Calculated properties

When Ba₂BiInS₅ (Cmc2₁) is calculated with rVV10, the energy of formation is -1.36 eV/atom.
In experiments on CuAl2O4 (Fd-3m), the formation enthalpy is -1823 kJ/mol (298 K). When copper aluminate (CuAl₂O₄) (Fd3̄m) is calculated with BLYP, the energy of formation is -2.41 eV/atom.
Measurements on CsH (Fm-3m) find a formation enthalpy of -54 kJ/mol (cubic, 298 K). When rock-salt CsH (Fm-3m) is calculated with rVV10, the energy of formation is -0.26 eV/atom.
We ran PET-OMat (a learned potential that was trained on PBE), at its own relaxed structure and not DFT's on YNiAl₂ (Cmcm) and found that its energy of formation is -0.65 eV/atom.
When molybdenum borocarbide (Mo₂BC) (Cmcm) is calculated with r2SCAN+D4, the energy of formation is -0.32 eV/atom.
In experiments on BiCu3S3 (P212121), the formation enthalpy is -209.9 kJ/mol (298 K, EMF). We ran PBE+D3 on wittichenite BiCu₃S₃ (remark: it relaxed far from the starting structure) and found that its energy of formation is -0.22 eV/atom.
In experiments on EuS (Fm-3m), the formation enthalpy is -106.7 kcal/mol (298 K). We ran BLYP on rock salt europium sulfide and found that its energy of formation is -2.24 eV/atom.
In experiments on GaF3 (R-3c), the formation enthalpy is -1163 kJ/mol (hexagonal). When rhombohedral gallium fluoride is calculated with optB86b-vdW, the energy of formation is -2.70 eV/atom.
As measured, UN (Fm-3m) has a formation enthalpy of -290 kJ/mol (298 K, recommended weighted average, calorimetry). When UN (Fm-3m) is calculated with BLYP, the energy of formation is -1.33 eV/atom.
We ran PBE on hexagonal InGaO3 (P63/mmc) and found that its energy of formation is -1.69 eV/atom.
As measured, CuS (P63/mmc) has a formation enthalpy of -53 kJ/mol (hexagonal). We ran optB88-vdW on covellite copper(II) sulfide (P6₃/mmc) and found that its energy of formation is -0.26 eV/atom.
Experiment gives LaH2 (Fm-3m) a formation enthalpy of -48.3 kcal/mol (298 K). We ran rev-vdW-DF2 on fluorite-type lanthanum dihydride (Fm3̄m) and found that its energy of formation is -0.67 eV/atom.
Experiment gives KHF2 (I4/mcm) a formation enthalpy of -2.38 eV/atom (298 K). When tetragonal potassium bifluoride is calculated with rVV10, the energy of formation is -2.37 eV/atom.
As measured, Zn3As2 (P42/nmc) has a formation enthalpy of -136 kJ/mol. When Zn3As2 (P42/nmc) is calculated with PBE, the energy of formation is -0.14 eV/atom.
We ran r2SCAN+D3 on PbBrF (P4/nmm) and found that its energy of formation is -1.87 eV/atom.
In experiments on GeI2 (P-3m1), the formation enthalpy is -92 kJ/mol (298 K). We ran r2SCAN+rVV10 on 1T-germanium diiodide and found that its energy of formation is -0.31 eV/atom.
When NaBaP3O9 (P212121) is calculated with revTPSS, the energy of formation is -2.44 eV/atom.
When Tb4GaSbS9 (Aea2) is calculated with PBEsol, the energy of formation is -1.61 eV/atom.
We ran vdW-DF3-opt2 on Sr4V2O4(Se2O5)(SeO3)4 (Fdd2) and found that its energy of formation is -1.93 eV/atom.
When ZnSnSb2 (I-42d) is calculated with HSEsol, the energy of formation is -0.10 eV/atom.
As measured, TiNi (Pm-3m) has a formation enthalpy of -15.9 kcal/mol (CsCl type, 298 K). When B2 nitinol (Pm3̄m) is calculated with vdW-DF-cx, the energy of formation is -0.37 eV/atom.
When HgCl2 (Pnma) is measured, the formation enthalpy is -230.1 kJ/mol (298.15 K). We ran r²SCAN on mercuric chloride (HgCl₂) (Pnma) and found that its energy of formation is -0.77 eV/atom.
Measurements on As2S3 (P21/c) find a formation enthalpy of -96.2 kJ/mol (orpiment, 298.15 K). We ran LDA on orpiment (arsenic trisulfide) and found that its energy of formation is -0.14 eV/atom.
We ran PBEsol on RbAuI₃ (C2/m) and found that its energy of formation is -0.66 eV/atom.
We ran MACE-MPA-0 (a learned potential that was trained on PBE), at its own relaxed structure and not DFT's on Heusler Rh₂CuSn (Fm3̄m) and found that its energy of formation is -0.36 eV/atom.
We ran HSE06 on CeRhAs (Pnma) and found that its energy of formation is -1.34 eV/atom.
We ran LAK on VCo₃ (P6₃/mmc) and found that its energy of formation is 0.14 eV/atom.
When jeppeite (K2Ti6O13) (C2/m) is calculated with HSEsol, the energy of formation is -3.15 eV/atom.
Experimentally, Th2S3 (Pnma) has a formation enthalpy of -258.6 kcal/mol (298 K, solution calorimetry). We ran HSE06, corrected for spin-orbit coupling on Th2S3 (Pnma) and found that its energy of formation is -2.16 eV/atom.
In experiments on Ni2B (I4/mcm), the formation enthalpy is -63.8 kJ/mol (tetragonal, 298 K). When dinickel boride (Ni₂B) (I4/mcm) is calculated with revPBE, the energy of formation is -0.28 eV/atom.
When manganese tetraboride (MnB₄) (P2₁/c) is calculated with revPBE+D3, the energy of formation is -0.35 eV/atom.
When perovskite samarium scandate is calculated with r2SCAN+D4, the energy of formation is -3.89 eV/atom.